When AlGaSe$_{5}$ in I$\bar{4}$, no. 82 is calculated with LDA, the bulk modulus B is 30 GPa. We ran PBEsol on In$_{2}$PbBr$_{2}$I$_{2}$ in C2/m, no. 12 (+1.6% biaxial strain in the (100) plane) and found that its static dielectric constant ε$_{0}$ is 28. We ran mBEEF on SrHfN$_{2}$ in P4/nmm, no. 129 and found that its formation energy per atom is -1.6 eV per atom. When Ga$_{2}$Se$_{2}$Te in I4$_{1}$md, no. 109 (-1.5% biaxial strain in the (110) plane) is calculated with PET-MAD-S 1.6 (machine-learned potential), the lowest zone-center optical phonon frequency (negative if imaginary) is 49.33 cm-1.